Simulation summary

Crystal; Symmetry; Case; Functional; Remark; Surface energy [J/m²]
hexagonal LaScCu4; P6/mmm; (10-10) face, 11.0 Å thick film; DFT-HSE06; doubtful: it includes the strain energy of another functional's geometry; 1.3